* N substituting for the Ge atom at a dangling-bond site (three Ge back bonds) near the Al<sub>2</sub>O<sub>3</sub>/Ge(001) interface, depth 0.3 Å in the Ge, upper (001) face against Al<sub>2</sub>O<sub>3</sub>, interface 1: r²SCAN (remark: one site in one model; includes a wider rearrangement of the stack; not checked against measurements) passivation reaction energy (negative if exothermic) exchanging atoms with N2 molecules and Ge (Fermi level at mid-gap of Ge) 1.63 eV